When Pb2P2Se6 (P2_1/c, no. 14) is calculated with r²SCAN+rVV10, the formation enthalpy is -0.41 eV atom⁻¹.

We ran r²SCAN on a (100)-oriented Lu2Mo3O12 surface (Pbcn, no. 60) and found that its ionization potential is 8.30 eV.

We ran r²SCAN+rVV10 on HgZn2S3 (Fdd2, no. 43) and found that its modulus of rigidity is 26 GPa and its elastic modulus (E) is 70 GPa.

We ran r²SCAN+rVV10 on Bi4As2S3 (P-3m1, no. 164) and found that its modulus of rigidity is 20 GPa and its elastic modulus (E) is 52 GPa.